Simulation summary

amorphous InGaZnO4, O atom (bonded to 2 Ga and 1 Zn; 1.68 Å from the defect) at interstitial H (charge -1; as a hydroxyl; nearest metals Zn at 2.6 Å, Ga at 2.7 Å, In at 2.7 Å, Zn at 2.8 Å and Ga at 2.8 Å) / HSE06 on r2SCAN geometries (remark: such values missed their lab check; a learned potential made the glass; metals trap two of the electrons, and in HSE06 such forms are almost never as stable as charge +1) / oxygen-17 quadrupolar coupling C_Q: 4.10 MHz